First-principles data

According to r²SCANh, NiAsO4 (space group I41md) has a calculated band gap E_g of 1.1 eV.